First-principles data

| Compound | System | Functional | Remark | Free-surface minus interface segregation energy per solute atom (Rice-Wang, negative = embrittling), with the solute at its as-cleaved surface site [eV] |
|---|---|---|---|---|
| Ti-doped Σ19 (116)[1-10] symmetric tilt grain boundary in bcc Mo | A = 0.61 nm² per solute | RPBE | only its sign in r2SCAN was checked against measurements | 0.15 |